Q: What does SCAN give for a nanosheet of ordered Sn₀.₅Ge₀.₅S₂?
A: The ionization energy is 6.8 eV.

When Bi2Se3 (R-3m) is measured, the band gap is 0.28 eV (tetradymite type).
Task: estimate the GLLB-SC result for rhombohedral Bi2Se3 in R-3m.
Answer: calculated direct band gap 0.639 eV

Q: What does PBE give for the (112̄0) face of Cd₂Hg₂SeTe₃ in R3m (6.9 Å thick film)?
A: The conduction band minimum below the vacuum level is 4.3 eV.

Task: estimate the PBE result for ordered Ge₀.₅Si₀.₅O₂ in Cc.
Answer: calculated largest energy gap near the Fermi level 4.030 eV and calculated electronic gap between occupied and empty levels 4.030 eV

Q: What does PET-MAD-S 1.6 (machine-learned potential) give for the (0001) face of InAlTe₃ in R3̄ (19.5 Å thick film)?
A: The surface energy per unit area is 0.0 J/m².

Task: estimate the LDA result for the (101̄0) face of TiO in P6̄2m (7.1 Å thick film).
Answer: electronic density of states near the Fermi level (within about 0.2 eV) 0.725 states/eV per atom

Q: What does PBEsol give for Th₃Rh₃Al₂Ga in Amm2?
A: The formation enthalpy is -0.9 eV per atom.

Q: What does PW91 give for the (112̄0) face of θ-TaN in P6̄m2 (5.9 Å thick film) (remark: doubtful: it includes the strain energy of another functional's geometry)?
A: The surface energy per unit area is 3.0 J/m².

Q: What does CHGNet 0.3.0 (machine-learned potential) give for the (112̄0) face of RhCo in R3̄m (5.3 Å thick film)?
A: The surface energy per unit area is 1.8 J/m².

Q: What does PBE give for Pt3PdSi2 in C222?
A: The B0 is 194 GPa.

Task: estimate the PET-OMat-S (machine-learned potential) result for the (100) face of CoPd in Pmmn (5.3 Å thick film).
Answer: surface energy per unit area 1.8 J/m²

Task: estimate the RPBE result for Sr2CdSi2O7 in P-421m.
Answer: direction-averaged hole mass mh (harmonic mean) 2.724 mₑ

Q: What does LDA give for Si₅C₂Ge₂Sn in R3m?
A: The formation enthalpy is 0.5 eV per atom.

Q: What does PBE give for the (010) face of RhIrO₄ in Cmmm (12.9 Å thick film)?
A: The work function φ is 6.3 eV.

Task: estimate the LDA result for a (110) film of ThSiO4 (about 13 Å thick).
Answer: ionization energy 7.4 eV

Q: What does WC give for a neutral gallium-site vacancy (V_Ga) in GaAl₃As₃Bi in R3m (relative to the pure elements, supercell of 32 atoms) (remark: doubtful: it includes the strain energy of another functional's geometry)?
A: The ΔEf is 2.6 eV.

Task: estimate the PBE+D3(BJ) result for a nanosheet of Pt₃Se₄Te₂ in P3m1 (1L nanosheet).
Answer: formation enthalpy -0.3 eV per atom

Q: What does PET-OMat-S (machine-learned potential) give for InAlAsSb in R3m?
A: The cell volume per atom is 30 Å3/atom.

Measurements on PdSe2 (distorted pyrite-type orthorhombic, Pbca) find a density of 6.77 g/cm³.
Task: estimate the PBEsol result for PdSe₂ in Pa3̄.
Answer: a 6.155 Å, mass per unit volume 7.530 g/cm³, mean NN distance 2.487 Å and minimum interatomic distance 2.444 Å

Task: estimate the HSE06 result for the (112̄0) face of AlBN₂ in P3m1 (8.6 Å thick film).
Answer: calculated direct band gap 3.858 eV

Q: What does PBEsol give for ZrTi4N5 in I4/m?
A: The a is 6.772 Å and the lattice constant c is 4.297 Å.

Task: estimate the PET-MAD-S 1.6 (machine-learned potential) result for Nb6InPb in Pm-3.
Answer: transverse sound velocity vt of the polycrystalline aggregate 2.322 km/s and θD^el 290.5 K

Q: What does PET-OMAD-S (machine-learned potential) give for a neutral P-on-Zn antisite in ZnGeP2 in P-4m2 (32-atom cell, from the pure elements)?
A: The ΔEf is 2.6 eV.

Task: estimate the LDA result for the (112̄0) face of W₂Ag in P3̄m1 (9.3 Å thick film).
Answer: work function φ 5.0 eV